At the B2GP-PLYP-D3(BJ)//ωB97X-D3(BJ) level, the gas-phase dissociative ionization e⁻ + InEt3 → InEt2⁺ + C2H5 + 2 e⁻ (remark: not checked against measurements) shows a thermochemical threshold energy at 0 K of 8.01 eV.

According to LAK on r2SCAN geometries, a Zn atom (bonded to 4 O; 3.40 Å from the defect) at interstitial H (charge +1; as a hydroxyl; nearest metals Zn at 2.5 Å, Zn at 2.6 Å, In at 2.8 Å, Zn at 2.8 Å and Zn at 2.9 Å) in non-crystalline In–Ga–Zn oxide with [In]:[Ga]:[Zn] = 1:1:2 (remark: such values missed their lab check; a learned potential made the glass) has a quadrupole coupling C_Q of ⁶⁷Zn of -16.9 MHz.

At the r2SCAN level, a-In-Ga-O (In:Ga = 3:1) containing an O_i defect (charge 0, as a peroxide ion, with O bonded to In at 2.20 Å, In at 2.24 Å, and O bonded to Ga at 1.89 Å, In at 2.14 Å) (remark: a learned potential made the glass) shows a O-O bond length of 1.457 Å, a highest harmonic wavenumber of the defect's atoms, with the host held of 940 cm-1 and a mean Bader charge of that O of -0.70 e.

According to ωB97M-V//ωB97X-D3(BJ), the gas-phase dissociation Ir(hfac)(C2H4)2⁺ → Ir(hfac)(C2H4)⁺ + C2H4 (hfac: hexafluoroacetylacetonato) (remark: not checked against measurements) has a dissociation energy at 0 K of 2.33 eV.